DFT results

glassy InGaZnO$_4$, O atom (bonded to 1 In, 2 Ga and 1 Zn at 1.87 to 2.19 Å), defect-free, quenched sample 6
functional: HSE06 on r2SCAN geometries
remark: such values missed their lab check; a learned potential made the glass; the sign means little, as η is near 1
electric quadrupole coupling constant C_Q of the O-17 nucleus: 2.28 MHz